Simulation summary

Within r2SCAN+DMFT at 600 K with a fixed double counting, paramagnetic, MnCo6Al5 (Cmmm) is found to have a charge gap of the paramagnetic DMFT solution of 0.0 eV, a highest DMFT-calculated instantaneous local moment along the quantization axis of 3.54 μ_B and a largest screened local moment along one axis from paramagnetic DMFT of 3.34 μ_B.